Calculations on an O atom (bonded to 2 In and 2 Ga; 2.95 Å from the defect) at interstitial H (charge +1; as a hydroxyl; nearest metals Ga at 2.4 Å, Ga at 2.6 Å, Ga at 2.7 Å, In at 2.8 Å and In at 2.9 Å) in amorphous oxide of In and Ga in the atomic ratio 1:5 with r²SCAN (remark: such values missed their lab check; a learned potential made the glass; the sign means little, as η is near 1) yield an electric quadrupole coupling constant C_Q of the O-17 nucleus of -1.93 MHz and a quadrupolar asymmetry parameter ηQ of 0.97.
With r²SCAN, we obtain for an O atom (bonded to 2 In and 1 Ga; 3.35 Å from the defect) at an O vacancy holding two H (charge 0; as two H on metals; the missing O was bonded to 1 In, 1 Ga and 1 Zn; nearest metals Ga at 1.7 Å, Zn at 2.0 Å, In at 2.6 Å, Zn at 3.0 Å and In at 3.6 Å) in a-InGaZnO₄ at a low density of 5.24 g/cm³ (remark: such values missed their lab check; a learned potential made the glass; includes a lasting rearrangement of the glass) an electric quadrupole coupling constant C_Q of the O-17 nucleus of 4.50 MHz and a quadrupolar asymmetry parameter ηQ of 0.59.
Calculations on an O atom (bonded to 3 Ga; 2.40 Å from the defect) at interstitial H (charge -1; as H on metal; nearest metals Ga at 1.6 Å, Ga at 2.1 Å, Ga at 2.5 Å, Ga at 3.0 Å and Ga at 3.7 Å) in amorphous oxide of Ga and Zn in the atomic ratio 5:1 with LAK on r²SCAN geometries (remark: such values missed their lab check; a learned potential made the glass; usually not the lowest form at this charge; includes a lasting rearrangement of the glass) yield an electric quadrupole coupling constant C_Q of the O-17 nucleus of 4.70 MHz.
With r²SCAN with semicore states, we obtain for an O atom (bonded to 2 Ga at 1.80 to 1.81 Å) in amorphous Ga-Zn oxide (Ga:Zn = 2:1) (defect-free, quenched sample 3) (remark: such values missed their lab check; a learned potential made the glass) an electric quadrupole coupling constant C_Q of the O-17 nucleus of -6.54 MHz.